Calculated properties

[DFT (PBEsol)] α-cristobalite SiO2(101) with a single-silanol density of 4.9 nm⁻², band of the rock of CH3 bonded to Si (mixed with the antisymmetric Si-C stretch of CH3 bonded to Si; the 2nd highest in wavenumber of 3 such; 2 modes per cell) at the reacting site before the step O-SiMe3* + SiH2(NEt2)2 → O-SiH2(NEt2)* + SiMe3(NEt2) (earlier: SiMe3(NMe2) binds at O-H and loses NMe2 as HNMe2), 1.6 nm² cell (remark: not checked against measurements; rough, from few k-points): absolute IR intensity A per cell (E ∥ surface, both directions summed) = 96 km/mol